Relaxed structures from a DFT study of Be on Al's site next to O on As's site in AlAs (F-43m)

They can include metastable forms and reference structures, such as a clean host or a free molecule. Learned potentials proposed many of the starting structures, and made any amorphous part.

A periodic cell (Al127As127BeO), relaxed in HSE06:
256
Lattice="-11.3649 11.3649 11.3649 11.3649 -11.3649 11.3649 11.3649 11.3649 -11.3649" pbc="T T T"
Al 11.449 8.607 -8.54
As 7.113 7.105 -7.099
As 12.795 7.117 -7.114
As 9.969 9.96 -7.12
As 7.108 12.787 -7.102
Al 5.689 5.678 -5.674
Al 11.367 5.693 -5.688
Al 8.543 8.532 -5.691
Al 5.688 11.364 -5.681
As 12.778 4.263 -4.262
As 4.264 7.103 -4.263
As 9.942 7.101 -4.261
As 7.113 9.939 -4.265
As 4.266 12.787 -4.263
As 7.079 4.245 -4.227
Al 11.367 8.528 -2.852
Al 8.554 11.364 -2.87
Al 5.621 2.847 -2.793
Al 11.354 2.839 -2.836
Al 8.515 5.677 -2.837
Al 14.202 5.688 -2.848
Al 5.689 8.514 -2.837
Al 2.847 11.366 -2.84
Al 5.692 14.207 -2.845
Al 2.843 17.058 -2.836
As 1.469 1.523 -1.373
As 4.16 4.213 -1.373
As 9.931 4.253 -1.413
As 15.625 4.266 -1.425
As 7.079 7.068 -1.405
As 12.778 7.103 -1.423
As 4.267 9.943 -1.422
As 9.939 9.932 -1.423
As 7.121 12.779 -1.439
As 4.264 15.626 -1.423
As 1.429 18.481 -1.413
As 6.968 1.417 -1.284
Be 2.486 3.197 -0.356
Al 11.363 0.004 0.004
Al 0.049 0.061 -0.007
Al 8.499 2.836 0.004
Al 14.206 2.843 -0.002
Al 5.621 5.633 -0.007
Al 11.354 5.677 0.002
Al 17.045 5.68 0.005
Al 2.838 8.523 -0.004
Al 8.509 8.501 -0.003
Al 14.2 8.52 0.002
Al 0.002 11.366 0.005
Al 5.691 11.365 -0.007
Al 11.361 11.355 -0.002
Al 2.839 14.206 -0.002
Al 5.678 17.049 0.004
Al 0.005 17.058 0.002
Al 5.532 0.15 0.358
As 1.469 4.213 1.318
As 1.557 -1.286 1.423
As 9.936 1.417 1.424
As 15.631 1.422 1.418
As 6.968 4.125 1.423
As 12.786 4.264 1.423
As -1.421 7.103 1.423
As 4.256 7.101 1.415
As 9.895 7.052 1.428
As 1.42 9.943 1.425
As 7.104 9.939 1.419
As 12.767 9.926 1.426
As -1.421 12.787 1.424
As 4.26 12.781 1.418
As 9.944 12.781 1.418
As 1.418 15.626 1.423
As 7.103 15.622 1.416
As -1.369 18.517 1.428
As 7.089 -1.407 1.46
O 4.616 1.066 1.774
Al 3.2 0.15 2.69
Al 5.532 2.482 2.69
Al 17.053 -2.843 2.842
Al 14.21 0.001 2.839
Al 19.894 0.007 2.833
Al 0.049 2.847 2.78
Al 11.363 2.836 2.837
Al 17.047 2.848 2.85
Al 2.835 5.633 2.78
Al 8.44 5.598 2.825
Al -2.832 5.678 2.847
Al 0.004 8.514 2.847
Al 5.675 8.518 2.833
Al 11.336 8.493 2.841
Al -2.84 11.364 2.846
Al 2.835 11.365 2.85
Al 8.525 11.359 2.842
Al 5.681 14.202 2.839
Al 2.846 17.049 2.837
Al -2.811 17.076 2.841
Al 5.708 -2.868 2.866
Al 8.55 -0.025 2.866
Al 14.205 5.686 2.85
Al -0.004 14.207 2.85
As 1.557 1.417 4.127
As 4.265 4.125 4.127
As 4.302 -1.407 4.247
As 7.089 1.38 4.247
As -1.386 4.245 4.237
As 1.437 7.068 4.237
As 7.087 7.078 4.245
As 9.968 -1.437 4.277
As 15.631 -1.42 4.261
As 12.79 1.425 4.261
As 9.93 4.252 4.251
As 15.633 4.28 4.28
As -4.257 7.105 4.272
As 12.784 7.108 4.274
As -1.423 9.939 4.272
As 4.26 9.939 4.263
As 9.942 9.934 4.266
As -4.261 12.787 4.266
As 1.402 12.779 4.28
As 7.102 12.781 4.261
As -1.426 15.628 4.274
As 4.257 15.622 4.261
Al 0.084 0.015 5.598
Al 5.667 5.598 5.598
Al 8.533 -2.851 5.691
Al 2.845 -2.821 5.662
Al 14.209 -2.841 5.681
Al 5.708 -0.025 5.709
Al 11.375 0.004 5.688
Al -2.819 2.843 5.668
Al 2.846 2.836 5.657
Al 8.503 2.837 5.662
Al 14.209 2.847 5.685
Al -5.682 5.711 5.713
Al 0.005 5.677 5.673
Al 11.354 5.68 5.677
Al -2.85 8.532 5.701
Al 2.839 8.501 5.668
Al 8.515 8.504 5.673
Al -0.029 11.364 5.713
Al 5.683 11.359 5.684
Al -2.856 14.208 5.704
Al 2.835 14.203 5.685
Al 8.523 14.203 5.681
Al 5.678 17.037 5.688
As 12.779 -7.097 7.095
As 4.26 -4.25 7.091
As 9.949 -4.267 7.107
As 1.43 -1.41 7.088
As 7.119 -1.437 7.126
As 12.791 -1.418 7.105
As -1.369 1.412 7.053
As 4.265 1.417 7.094
As 9.932 1.422 7.091
As -4.25 4.263 7.098
As 1.429 4.253 7.09
As 7.092 4.252 7.088
As 12.784 4.269 7.103
As -1.419 7.101 7.1
As 4.27 7.051 7.053
As 9.946 7.105 7.104
As 1.419 9.932 7.098
As 7.108 9.934 7.1
As -4.278 9.96 7.127
As 4.26 12.781 7.102
As 9.944 12.783 7.102
As 7.1 15.621 7.105
As -7.095 7.153 7.154
As -1.47 12.777 7.154
Al 11.364 -8.522 8.522
Al 8.518 -5.683 8.523
Al 14.204 -5.682 8.522
Al 5.678 -2.847 8.533
Al 11.365 -2.836 8.523
Al 2.846 0.004 8.522
Al 8.529 0.004 8.533
Al 0.005 2.839 8.513
Al 5.678 2.836 8.522
Al 11.359 2.845 8.517
Al -2.846 5.693 8.525
Al 2.843 5.677 8.513
Al 8.519 5.68 8.513
Al -0.011 8.528 8.525
Al 5.683 8.493 8.494
Al 11.37 8.532 8.528
Al 2.84 11.355 8.52
Al 8.533 11.358 8.528
Al 5.681 14.2 8.525
Al -5.698 8.607 8.608
Al -8.53 11.426 8.572
Al -2.925 11.38 8.608
As 9.937 -7.097 9.938
As 7.1 -4.265 9.95
As 12.779 -4.255 9.938
As 4.257 -1.421 9.948
As 9.947 -1.418 9.95
As 1.418 1.418 9.944
As 7.103 1.425 9.948
As 12.781 1.421 9.94
As -1.421 4.263 9.936
As 4.264 4.264 9.944
As 9.944 4.269 9.942
As 1.419 7.103 9.936
As 7.115 7.108 9.942
As 4.268 9.926 9.926
As 1.421 12.783 9.942
As 7.104 12.78 9.943
As -4.273 7.117 9.953
As -1.435 9.955 9.953
As 9.979 9.968 9.96
As -7.1 10.079 10.081
Al 8.524 -8.52 11.361
Al 11.364 -5.682 11.363
Al 8.523 -2.841 11.367
Al 5.681 0.001 11.368
Al -2.838 2.838 11.358
Al 2.839 2.843 11.365
Al 8.527 2.847 11.367
Al -0.006 5.688 11.361
Al 5.692 5.686 11.363
Al -8.519 8.548 11.369
Al -2.862 8.544 11.369
Al 2.844 8.52 11.358
Al 8.546 8.538 11.362
Al 5.682 11.356 11.358
As 9.946 -9.939 12.78
As 7.104 -7.103 12.79
As 4.26 -4.262 12.789
As 7.102 -1.42 12.789
As 4.26 1.422 12.789
As 1.416 4.266 12.784
As 7.121 4.28 12.791
As -7.1 7.111 12.789
As -1.433 7.115 12.783
As 4.266 7.103 12.783
As 1.425 9.944 12.781
As 7.108 9.943 12.784
Al 5.683 -2.843 14.211
Al 2.835 -0.009 14.206
Al 0.002 2.835 14.204
Al 5.691 2.848 14.206
Al -2.836 5.672 14.202
Al 2.847 5.68 14.204
Al 0.01 8.518 14.202
As 4.26 -1.422 15.631
As 1.42 1.415 15.627
As -1.418 4.256 15.624
As 4.267 4.262 15.627
As -4.246 7.079 15.642
As 1.426 7.1 15.624
Al 2.838 2.844 17.047
Al 0 5.682 17.041
Al 2.839 -2.827 17.069
Al 0.004 -0.007 17.056
Al 5.675 0.007 17.053
As 1.437 -1.396 18.503
As 4.256 1.426 18.47

A periodic cell (Al127As127BeO), relaxed in DD-r2SCAN (12.1% exact exchange):
256
Lattice="-11.335 11.335 11.335 11.335 -11.335 11.335 11.335 11.335 -11.335" pbc="T T T"
Al 11.417 8.583 -8.517
As 7.094 7.087 -7.081
As 12.761 7.099 -7.096
As 9.942 9.934 -7.101
As 7.088 12.753 -7.084
Al 5.673 5.663 -5.66
Al 11.337 5.678 -5.673
Al 8.52 8.51 -5.677
Al 5.672 11.334 -5.667
As 12.744 4.252 -4.252
As 4.253 7.085 -4.252
As 7.094 9.914 -4.254
As 4.254 12.754 -4.252
As 7.06 4.235 -4.218
As 9.916 7.083 -4.25
Al 8.531 11.335 -2.863
Al 5.608 2.839 -2.787
Al 11.324 2.832 -2.829
Al 8.492 5.663 -2.83
Al 14.165 5.674 -2.841
Al 5.673 8.493 -2.83
Al 11.336 8.506 -2.845
Al 2.838 11.337 -2.833
Al 5.676 14.17 -2.838
Al 2.835 17.013 -2.829
As 1.464 1.514 -1.37
As 4.153 4.203 -1.37
As 9.905 4.242 -1.41
As 15.584 4.255 -1.422
As 7.06 7.051 -1.402
As 12.744 7.084 -1.419
As 4.255 9.917 -1.419
As 9.913 9.906 -1.419
As 7.102 12.746 -1.435
As 4.253 15.585 -1.42
As 1.424 18.432 -1.41
As 6.951 1.414 -1.283
Be 2.484 3.182 -0.35
Al 11.333 0.004 0.004
Al 0.047 0.059 -0.007
Al 8.476 2.829 0.004
Al 14.168 2.835 -0.003
Al 5.608 5.62 -0.007
Al 11.324 5.662 0.001
Al 17 5.666 0.004
Al 2.83 8.501 -0.004
Al 8.487 8.48 -0.003
Al 14.162 8.498 0.002
Al 0.001 11.337 0.004
Al 5.676 11.335 -0.007
Al 11.331 11.326 -0.002
Al 2.831 14.168 -0.003
Al 0.005 17.013 0.001
Al 5.663 17.004 0.004
Al 5.515 0.152 0.352
As 1.464 4.203 1.319
As 1.551 -1.285 1.419
As 9.91 1.413 1.42
As 15.589 1.419 1.414
As 6.951 4.116 1.419
As 12.752 4.253 1.419
As 9.869 7.034 1.424
As -1.418 7.085 1.419
As 4.245 7.082 1.411
As 1.415 9.917 1.421
As 7.085 9.914 1.415
As 12.734 9.9 1.422
As 4.248 12.748 1.414
As 9.917 12.748 1.414
As -1.418 12.754 1.42
As 1.414 15.585 1.419
As 7.084 15.581 1.412
As -1.367 18.468 1.424
As 7.067 -1.4 1.454
O 4.6 1.066 1.766
Al 3.186 0.152 2.681
Al 5.515 2.481 2.681
Al 17.007 -2.835 2.834
Al 14.172 0.001 2.832
Al 19.841 0.007 2.826
Al 0.047 2.839 2.774
Al 11.333 2.829 2.829
Al 17.002 2.84 2.842
Al 2.827 5.62 2.774
Al 8.419 5.585 2.818
Al -2.826 5.663 2.839
Al 14.167 5.671 2.842
Al 0.004 8.493 2.839
Al 5.66 8.496 2.825
Al 11.306 8.471 2.833
Al -2.833 11.334 2.838
Al 2.827 11.335 2.842
Al 8.502 11.33 2.834
Al -0.004 14.17 2.842
Al 5.666 14.165 2.832
Al -2.804 17.03 2.833
Al 2.838 17.004 2.829
Al 5.691 -2.859 2.857
Al 8.526 -0.024 2.857
As 1.551 1.414 4.117
As 4.253 4.116 4.117
As 4.288 -1.4 4.233
As 15.589 -1.416 4.249
As 7.067 1.379 4.233
As 12.756 1.421 4.25
As -1.384 4.235 4.226
As 9.903 4.241 4.239
As 1.432 7.051 4.226
As 7.068 7.06 4.234
As 7.083 12.748 4.249
As 4.246 15.581 4.25
As 9.939 -1.432 4.265
As 15.591 4.268 4.268
As -4.247 7.087 4.26
As 12.75 7.089 4.261
As -1.42 9.914 4.26
As 4.249 9.913 4.251
As 9.915 9.908 4.254
As 1.399 12.746 4.268
As -4.25 12.753 4.254
As -1.422 15.587 4.261
Al 2.838 -2.813 5.645
Al 0.082 0.015 5.585
Al 2.838 2.829 5.642
Al 8.479 2.829 5.645
Al 5.652 5.585 5.585
Al 8.509 -2.843 5.675
Al 14.17 -2.833 5.666
Al 5.691 -0.024 5.692
Al 11.344 0.004 5.672
Al -2.813 2.836 5.653
Al 14.171 2.84 5.67
Al -5.668 5.695 5.697
Al 0.004 5.663 5.658
Al 11.324 5.665 5.662
Al -2.843 8.51 5.686
Al 2.831 8.48 5.653
Al 8.492 8.482 5.658
Al -0.029 11.335 5.697
Al 5.668 11.33 5.668
Al 11.339 11.329 5.675
Al -2.848 14.171 5.688
Al 2.827 14.166 5.67
Al 8.5 14.166 5.666
Al 5.663 16.993 5.672
As -1.367 1.409 7.035
As 4.258 7.034 7.035
As 12.746 -7.079 7.077
As 9.922 -4.255 7.088
As 4.248 -4.238 7.071
As 1.426 -1.406 7.069
As 7.099 -1.432 7.105
As 12.757 -1.414 7.086
As 4.254 1.413 7.076
As 9.905 1.419 7.071
As 1.424 4.242 7.071
As 7.073 4.241 7.069
As -4.24 4.252 7.079
As 12.75 4.258 7.083
As -7.077 7.133 7.134
As -1.416 7.083 7.082
As 9.919 7.086 7.085
As -4.267 9.934 7.108
As 1.415 9.906 7.079
As 7.088 9.908 7.081
As -1.466 12.744 7.134
As 4.248 12.748 7.083
As 9.917 12.749 7.083
As 7.081 15.58 7.086
Al 11.334 -8.5 8.5
Al 8.495 -5.668 8.5
Al 14.167 -5.667 8.5
Al 5.663 -2.839 8.51
Al 11.334 -2.829 8.5
Al 2.838 0.004 8.499
Al 8.506 0.004 8.51
Al 0.005 2.832 8.49
Al 5.663 2.829 8.499
Al 11.328 2.837 8.494
Al -2.839 5.678 8.502
Al 2.835 5.662 8.49
Al 8.496 5.665 8.49
Al -0.011 8.506 8.502
Al 5.667 8.471 8.472
Al 11.339 8.51 8.505
Al 2.832 11.326 8.497
Al 8.509 11.329 8.505
Al -8.508 11.394 8.548
Al 5.665 14.163 8.502
Al -5.683 8.583 8.583
Al -2.916 11.35 8.583
As 9.911 -7.079 9.912
As 7.081 -4.253 9.923
As 12.746 -4.244 9.912
As 4.246 -1.417 9.922
As 9.92 -1.414 9.923
As 1.414 1.414 9.918
As 7.084 1.421 9.922
As 12.747 1.418 9.913
As -1.418 4.252 9.91
As 4.253 4.253 9.918
As 9.917 4.258 9.916
As -4.262 7.099 9.927
As 1.415 7.084 9.91
As 7.095 7.089 9.916
As -1.432 9.929 9.927
As 4.256 9.9 9.9
As 9.951 9.942 9.933
As 1.417 12.749 9.915
As 7.084 12.747 9.916
As -7.082 10.05 10.052
Al 8.5 -8.498 11.331
Al 11.334 -5.667 11.333
Al 8.5 -2.833 11.336
Al 5.666 0.001 11.338
Al -2.831 2.831 11.328
Al 2.831 2.835 11.334
Al 8.504 2.84 11.337
Al -0.007 5.674 11.331
Al 5.676 5.671 11.333
Al -8.497 8.525 11.339
Al -2.856 8.522 11.339
Al 2.836 8.498 11.328
Al 8.522 8.515 11.332
Al 5.667 11.326 11.328
As 9.919 -9.913 12.746
As 1.412 4.255 12.75
As -1.43 7.097 12.749
As 4.254 7.085 12.749
As 1.421 9.918 12.747
As 7.088 9.917 12.75
As 7.084 -7.083 12.756
As 4.248 -4.25 12.755
As 7.083 -1.416 12.755
As 4.248 1.419 12.755
As 7.102 4.268 12.757
As -7.081 7.092 12.755
Al 5.668 -2.835 14.173
Al 2.827 -0.009 14.168
Al 0.001 2.829 14.166
Al 5.676 2.84 14.168
Al -2.829 5.658 14.164
Al 2.838 5.666 14.166
Al 0.009 8.496 14.164
As 4.249 -1.418 15.589
As 1.415 1.412 15.585
As -1.415 4.245 15.582
As 4.255 4.252 15.585
As -4.236 7.062 15.6
As 1.422 7.082 15.582
Al 2.831 -2.82 17.023
Al 5.66 0.007 17.007
Al 2.83 2.837 17.001
Al -0.001 5.667 16.996
As 4.245 1.422 18.42
As 1.432 -1.393 18.452

A periodic cell (Al127As127BeO), relaxed in r2SCAN:
256
Lattice="-11.3574 11.3574 11.3574 11.3574 -11.3574 11.3574 11.3574 11.3574 -11.3574" pbc="T T T"
Al 11.438 8.599 -8.533
As 7.107 7.101 -7.095
As 12.785 7.113 -7.109
As 9.96 9.954 -7.115
As 7.102 12.778 -7.098
Al 5.684 5.674 -5.671
Al 11.358 5.689 -5.684
Al 8.536 8.526 -5.688
Al 5.683 11.356 -5.678
As 12.769 4.261 -4.26
As 4.26 7.098 -4.26
As 9.934 7.097 -4.258
As 7.107 9.933 -4.262
As 4.262 12.779 -4.26
As 7.074 4.243 -4.226
Al 11.358 8.523 -2.85
Al 8.547 11.357 -2.868
Al 5.618 2.845 -2.792
Al 11.346 2.838 -2.834
Al 8.508 5.674 -2.835
Al 14.192 5.685 -2.846
Al 5.684 8.509 -2.835
Al 2.843 11.359 -2.838
Al 5.687 14.198 -2.844
Al 2.84 17.046 -2.834
As 1.468 1.518 -1.371
As 4.16 4.21 -1.371
As 9.924 4.251 -1.412
As 15.614 4.263 -1.425
As 7.073 7.064 -1.404
As 12.769 7.098 -1.422
As 4.263 9.937 -1.421
As 9.932 9.926 -1.422
As 7.115 12.771 -1.438
As 4.26 15.616 -1.423
As 1.427 18.468 -1.412
As 6.965 1.417 -1.286
Be 2.489 3.189 -0.35
Al 11.355 0.004 0.004
Al 0.047 0.06 -0.006
Al 8.493 2.835 0.004
Al 14.196 2.841 -0.002
Al 5.618 5.631 -0.006
Al 11.346 5.673 0.001
Al 17.033 5.677 0.005
Al 2.835 8.518 -0.004
Al 8.503 8.497 -0.003
Al 14.19 8.515 0.002
Al 11.353 11.348 -0.002
Al 0 11.359 0.005
Al 5.686 11.357 -0.007
Al 2.836 14.196 -0.002
Al 0.004 17.046 0.001
Al 5.674 17.037 0.004
Al 5.526 0.151 0.351
As 1.468 4.21 1.321
As 1.553 -1.288 1.422
As 9.929 1.416 1.423
As 15.619 1.421 1.417
As 6.965 4.125 1.422
As 12.777 4.261 1.422
As 9.888 7.048 1.427
As -1.421 7.098 1.422
As 4.253 7.097 1.414
As 15.613 7.099 1.423
As 1.417 9.937 1.424
As 7.098 9.933 1.418
As 12.758 9.92 1.425
As -1.421 12.779 1.423
As 4.256 12.773 1.417
As 9.936 12.773 1.417
As 1.416 15.616 1.421
As 7.097 15.612 1.415
As -1.371 18.504 1.427
As 7.081 -1.403 1.457
O 4.608 1.069 1.769
Al 3.19 0.151 2.687
Al 5.526 2.487 2.687
Al 17.04 -2.841 2.84
Al 14.199 0.001 2.837
Al 19.879 0.007 2.831
Al 0.047 2.845 2.779
Al 11.355 2.835 2.835
Al 17.035 2.846 2.848
Al 2.832 5.631 2.779
Al 8.435 5.596 2.824
Al -2.832 5.674 2.845
Al 14.195 5.682 2.848
Al 0.003 8.509 2.845
Al 5.67 8.513 2.831
Al 11.328 8.488 2.839
Al -2.839 11.356 2.844
Al 2.832 11.357 2.848
Al 8.518 11.352 2.84
Al -0.005 14.198 2.848
Al 5.676 14.193 2.838
Al 2.843 17.037 2.835
Al -2.811 17.064 2.839
Al 5.702 -2.864 2.863
Al 8.542 -0.024 2.863
As 1.553 1.417 4.126
As 4.261 4.125 4.126
As 4.296 -1.403 4.242
As 7.081 1.382 4.242
As -1.387 4.243 4.235
As 9.922 4.25 4.248
As 1.434 7.064 4.235
As 7.081 7.074 4.242
As 9.958 -1.435 4.273
As 15.619 -1.419 4.258
As 12.78 1.424 4.258
As 15.621 4.277 4.276
As -4.256 7.101 4.268
As 12.774 7.103 4.27
As -1.423 9.933 4.268
As 4.256 9.933 4.259
As 9.934 9.928 4.263
As -4.259 12.778 4.263
As 1.401 12.772 4.276
As 7.097 12.773 4.258
As -1.425 15.618 4.27
As 4.254 15.612 4.258
Al 0.081 0.015 5.597
Al 5.662 5.596 5.596
Al 2.843 -2.818 5.657
Al 8.526 -2.848 5.687
Al 14.198 -2.839 5.678
Al 5.701 -0.024 5.703
Al 11.365 0.004 5.683
Al -2.819 2.842 5.664
Al 2.843 2.834 5.654
Al 8.496 2.835 5.657
Al 14.198 2.845 5.681
Al -5.679 5.707 5.708
Al 0.004 5.674 5.669
Al 11.346 5.677 5.673
Al -2.849 8.526 5.697
Al 2.836 8.497 5.664
Al 8.508 8.499 5.67
Al -0.029 11.357 5.708
Al 5.678 11.352 5.68
Al 11.361 11.351 5.687
Al -2.855 14.199 5.699
Al 2.832 14.194 5.681
Al 8.517 14.194 5.678
Al 5.674 17.027 5.683
As -1.371 1.412 7.049
As 4.265 7.048 7.049
As 12.77 -7.093 7.091
As 9.941 -4.264 7.102
As 4.256 -4.247 7.086
As 1.428 -1.409 7.083
As 7.112 -1.435 7.119
As 12.781 -1.417 7.1
As 4.261 1.416 7.09
As 9.924 1.422 7.085
As 7.087 4.25 7.083
As -4.248 4.261 7.093
As 1.427 4.251 7.085
As 12.774 4.266 7.098
As -7.092 7.147 7.148
As -1.419 7.097 7.096
As 9.938 7.1 7.099
As 1.417 9.926 7.093
As 7.102 9.928 7.095
As -4.276 9.954 7.122
As -1.469 12.769 7.148
As 4.256 12.773 7.097
As 9.937 12.775 7.098
As 7.095 15.611 7.1
Al 11.357 -8.517 8.518
Al 8.512 -5.679 8.518
Al 14.195 -5.679 8.518
Al 5.674 -2.844 8.527
Al 11.356 -2.834 8.517
Al 2.843 0.004 8.516
Al 8.522 0.004 8.527
Al 0.004 2.837 8.507
Al 5.674 2.835 8.516
Al 11.35 2.843 8.511
Al -2.845 5.689 8.519
Al 2.84 5.673 8.507
Al 8.512 5.677 8.507
Al -0.011 8.523 8.519
Al 5.678 8.488 8.489
Al 11.361 8.527 8.522
Al 2.837 11.348 8.514
Al 8.526 11.351 8.522
Al 5.676 14.192 8.519
Al -5.695 8.599 8.6
Al -8.525 11.417 8.565
Al -2.922 11.372 8.6
As 9.93 -7.093 9.932
As 7.095 -4.261 9.943
As 12.77 -4.252 9.932
As 4.254 -1.42 9.941
As 9.939 -1.417 9.942
As 1.416 1.417 9.938
As 7.097 1.424 9.941
As 12.772 1.421 9.933
As -1.421 4.26 9.93
As 4.26 4.261 9.938
As 9.936 4.266 9.935
As -4.271 7.113 9.946
As 1.417 7.098 9.93
As 7.109 7.103 9.935
As -1.435 9.948 9.946
As 4.263 9.92 9.92
As 1.419 12.774 9.935
As 7.098 12.772 9.936
As 9.97 9.961 9.953
As -7.097 10.07 10.071
Al 8.517 -8.515 11.353
Al 11.357 -5.679 11.356
Al 8.517 -2.839 11.359
Al 5.676 0.001 11.36
Al -2.837 2.837 11.351
Al 2.836 2.841 11.357
Al 8.52 2.845 11.359
Al -0.007 5.685 11.353
Al 5.687 5.682 11.356
Al -8.514 8.542 11.362
Al -2.861 8.539 11.361
Al 2.841 8.515 11.351
Al 8.538 8.532 11.354
Al 5.678 11.349 11.35
As 9.938 -9.932 12.771
As 7.098 -7.098 12.781
As 7.097 -1.419 12.78
As 4.256 1.421 12.78
As 1.414 4.263 12.775
As 7.115 4.277 12.782
As -7.096 7.106 12.78
As -1.433 7.111 12.775
As 4.262 7.099 12.774
As 1.423 9.938 12.772
As 7.102 9.937 12.775
Al 5.678 -2.841 14.201
Al 2.832 -0.009 14.196
Al 0 2.834 14.194
Al 5.686 2.846 14.196
Al -2.835 5.669 14.192
Al 2.843 5.677 14.194
Al 0.008 8.513 14.193
As 4.256 -1.421 15.62
As 1.418 1.415 15.616
As -1.419 4.254 15.613
As 4.263 4.26 15.616
As -4.245 7.076 15.631
As 1.424 7.096 15.613
Al 5.67 0.007 17.041
Al 2.835 2.843 17.035
Al -0.001 5.679 17.03
Al 2.836 -2.825 17.057
As 1.434 -1.396 18.489
As 4.253 1.425 18.457
